DFT results

amorphous HfO2 with 6.7 OH/nm², reaction [C5H7O2]* + HfCp2Me2 → Me* + [C5H7O2]Hf(C5H5)2Me* (HfCp2Me2 = bis(cyclopentadienyl)dimethylhafnium) at a full inhibitor layer of acetylacetone (enol) (bound by Hacac + OH* → C5H7O2* + H2O; 3.3 per nm²), 1.19 nm² supercell, gas pressure 10 Pa by transition-state theory on optB88-vdW//r2SCAN+rVV10 (remark: not checked against measurements; a higher saddle may lie on the way; an unconfirmed saddle; one patch of a glass that a learned potential made; with estimated vibrations) → Ea(from adsorbed state, 250 °C) in the Arrhenius rate law 1.74 eV, decadic logarithm of the rate coefficient in s⁻¹ for reaction out of the adsorbed state at 250 °C -5.5, base-10 logarithm of the per-site forward rate in s⁻¹ at 250 °C, assuming no reverse reaction -12.1
amorphous oxide of In and Zn in the atomic ratio 1:3, O atom (bonded to 1 In and 3 Zn; 3.27 Å from the defect) at an O vacancy (charge 0; the missing O was bonded to 2 In and 2 Zn; nearest metals Zn at 1.6 Å, In at 2.0 Å, Zn at 2.2 Å, In at 2.6 Å and Zn at 2.7 Å) by LAK on r2SCAN geometries (remark: such values missed their lab check; a learned potential made the glass; it may ionize in a larger cell; the sign means little, as η is near 1) → ¹⁷O quadrupole coupling constant (C_Q) 2.12 MHz
gaseous Co(CO)2(NO)(PH3)⁻, doublet, anion of: dicarbonyl(nitrosyl)(phosphine)cobalt by ωB97X-D3(BJ) → Co–C distance (center to ligand) 1.754 Å, Co–N separation 1.799 Å, Co–P separation 2.164 Å, angle C-Co-C 103 deg, smallest angle between Co–C and Co–N bonds at the same Co atom 115 deg, largest C–Co–N bond angle 119 deg
wurtzite AlN (P63mc), interstitial Ta by DD-RSH-CAM (remark: a lower state may be missing; this method missed its lab check on levels) → ZPL (h⁺ capture at q = +2) 3.50 eV, relaxation energy E_rel (hole capture, initial charge +2) 0.69 eV, average phonon energy for hole capture in charge state +2 84 meV, lower bound on the HR factor for hole capture at charge +2 8.2, classical energy barrier for hole capture by multiphonon emission at charge +2 2.85 eV, vertical emission energy for radiative hole capture by the +2 state 2.80 eV